Computed values

When Cs2KI3 in P-3m1 is calculated with G0W0+BSE, the refractive index at λ = 589 nm from the Bethe–Salpeter equation is 1.732.
When CsCl-type caesium iodide (at p = 1 GPa) is calculated with HSE06+BSE, the refractive index at λ = 589 nm from the Bethe–Salpeter equation is 2.046. When CsI (Pm-3m) at ambient pressure is measured, the refractive index is 1.7 (approximate).